Formula, Space group, Case, Method, Remark, min. Zr-C distance at max. stress (neighbors defined at zero strain) [angstrom], max. Zr-C interatomic distance at max. stress (zero-strain neighbor list) [angstrom]
ZrC, Fm-3m, "in shear on (110) along [1-10], other stresses relaxed", DFT (r2SCAN), past the first instability in r2SCAN, 2.19, 2.83